DFT results

Compound  Case  Theory  Remark  Mean bond length of F bound to 1 cation (at the polarization's negative face) [Å]  Mean Bader charge of F bound to 1 cation (at the polarization's negative face) [e]  Mean bond distance from F to its 2 nearest-neighbor cations at the surface the polarization points away from [Å]  Mean net atomic charge from Bader analysis for fluorine bonded to 2 cations on the face at the negative end of the polarisation [e]  Mean bond distance from O to its 3 nearest-neighbor cations at the surface the polarization points away from [Å]  Mean net atomic charge from Bader analysis for oxygen bonded to 3 cations on the face at the negative end of the polarisation [e]
isolated HfO2(111) slab of 5 cation planes constructed from the rhombohedral R3 phase  indexed on a 5.1 × 5.1 × 5.1 Å cell, with 2 × (O replaced by 2 F) on each face per 44 Å² cell, faces named by its polarization as cut  r2SCAN+rVV10  not checked against measurements; the film left that phase as it relaxed, and what it became depends on the search  1.89  -0.67  2.13  -0.75  2.09  -1.30